Simulation summary

| Compound | Symmetry | Case | Functional | Result |
|---|---|---|---|---|
| As2 Rb2 Sn1 | Ibam | P at the As position (P_As), 1 in 12 | vdW-DF3-opt1 | calculated largest Eg near the Fermi energy 0.644 eV; calculated HOMO-LUMO energy gap ΔEHL 0.644 eV |
| (1 1 0)-oriented In1 Pt1 Zn1 Zr1 surface | F-43m | 4.6 Å film | r2SCAN+SOC | density of states within about 0.2 eV of the Fermi energy 0.879 states/eV per atom |